DFT results

We ran r²SCAN+rVV10 on SnTa2O6 [P-31m] and found that its enthalpy of formation is -2.69 eV atom⁻¹.
We ran Boltzmann equation in r²SCAN+U, with Cr's mass set to 114.8 on RbCrV<sub>3</sub>O<sub>8</sub> [Cm] (temperature: 300, mass of: Cr, mass: 114.8) (remark: without scattering by spins) and found that its κ<sub>l</sub>,avg (300 K, BTE, r2SCAN+U, mass of one element modified) is 7.51 W/mK, its lattice thermal conductivity along the most conductive direction at 300 K from the Boltzmann transport equation (r2SCAN+U, atomic mass of one element changed) is 13.40 W/mK, its smallest principal value of the lattice thermal conductivity tensor at 300 K from the Boltzmann transport equation with r²SCAN+U and a modified mass for one element is 4.41 W/mK, its max/min anisotropy of κ<sub>lat</sub> at 300 K from the r2SCAN+U phonon BTE with mass substitution on one element is 3.04, its average isotopically pure lattice thermal conductivity at 300 K (BTE, r2SCAN+U, atomic mass of one element modified) is 7.56 W/mK and its r²SCAN+U phonon BTE thermal conductivity in the a direction at 300 K with a modified mass for one atomic species is 4.41 W/mK.
We ran r2SCAN on a (01-12)-oriented potassium metaborate surface [R-3c] and found that its valence band maximum below the vacuum level is 4.31 eV.
We ran Boltzmann transport at a constant relaxation time (r²SCAN's bands fitted to HSE06's, with spin-orbit coupling) on Sb4Te3Se3 [R3m] (temperature: 600, bands: hse06, doping: 20) and found that its CRTA Seebeck coefficient α at a p-type carrier density of 10²⁰ cm⁻³ and 600 K is 168 μV K⁻¹, its hole conductivity effective mass m*<sub>c</sub> (p = 10²⁰ cm⁻³, T = 600 K) is 0.22 m_e, its p-type Fermi surface complexity factor N<sub>v</sub>*K* at 10²⁰ cm⁻³ and 600 K is 6.5, its peak thermoelectric power factor (PF) for holes at 600 K with a constant relaxation time of 10 fs is 36.5 μW/(cm K²), its doping-optimized p-type power factor along the most favorable axis at 600 K for a 10 fs scattering time is 40.9 μW/(cm K²) and its p-type power factor anisotropy at 600 K (best-axis peak over worst-axis value at the same doping) is 1.5.
We ran r2SCAN on ordered AgW<sub>0.5</sub>Mo<sub>0.5</sub>O<sub>3</sub> [Fm-3m] and found that its width of the transparency window above the lowest plasmon is 0.00 eV, its energy width of the hyperbolic regime is 0.00 eV, its C* is 29, its L* colour parameter is 38, its color coordinate a* is 25 and its CIELAB b* is -15.
We ran r2SCAN on BeSiB2N4 [I-4] (temperature: 300) and found that its κ<sub>L</sub> along c at 300 K (r2SCAN-BTE) is 241.58 W/mK.
We ran Boltzmann equation in PET-MAD, on a structure that the potential relaxed and DFT didn't on YZr<sub>6</sub>Ni<sub>7</sub>In<sub>3</sub>Bi<sub>4</sub> [R3] (temperature: 300) and found that its orientationally averaged κ<sub>ph</sub> at T = 300 K from the BTE with MLIP force constants is 5.34 W/mK, its largest principal value of the lattice thermal conductivity tensor at 300 K (machine learning interatomic potential, phonon BTE) is 5.52 W/mK, its phonon thermal conductivity κ<sub>ph</sub> in the direction where it is lowest, from the Boltzmann equation with an ML potential at 300 K is 5.25 W/mK, its anisotropy factor κ<sub>lat</sub>(max)/κ<sub>lat</sub>(min) at T = 300 K from the BTE with MLIP force constants is 1.05, its average lattice thermal conductivity without isotope scattering at 300 K from the Boltzmann transport equation with a machine-learned interatomic potential is 5.37 W/mK and its mode-averaged relative phonon linewidth ⟨Γ/ω⟩ (MLFF + BTE, 300 K) is 0.80 %.
We ran r2SCAN on Mn<sub>3</sub>GeO<sub>8</sub> [Cmmm] and found that its mean sound velocity (Debye average) is 5.35 km/s, its maximum speed of sound in any direction is 10.04 km/s, its speed of the slowest acoustic mode in its slowest direction is 2.73 km/s, its longitudinal acoustic impedance of the polycrystalline aggregate is 48.6 MRayl and its minimum lattice thermal conductivity at 300 K (Cahill model) is 1.62 W/mK.